DFT results

V5O6 (C2/m) by r2SCAN meta-GGA -> modulus of elasticity in shear 99 GPa, Young modulus 253 GPa
CrVO3 (P1) by r2SCAN+U -> modulus of elasticity in shear 94 GPa, Young modulus 249 GPa
Bi2 Ca1 Cr2 (P3̄m1, #164) by r2SCAN meta-GGA -> computed band gap E_g 0.00 eV
Lu1 Ru1 (Pm3̄m, #221) by r2SCAN meta-GGA -> net magnetic moment μ 0.00 μ_B/atom